DFT results

Crystal & Symmetry & System & Method & Remark & Highest power factor over relaxation time (300 K) [×10¹⁰ W/(m K² s)] & Highest power factor over relaxation time (600 K) [×10¹⁰ W/(m K² s)] & Highest power factor over relaxation time (900 K) [×10¹⁰ W/(m K² s)] \\
\hline
Sr2Ti6O11N2 & Cm & valence-band holes & HSE06 + SOC & The holes are so heavy that they may hop rather than move in bands, which the calculation assumes & 5.4 & 6.2 & 7.5 \\
Rh2TeO6 & P42/mnm & n-type carriers & HSE06 + SOC & - & 16 & 36 & 55 \\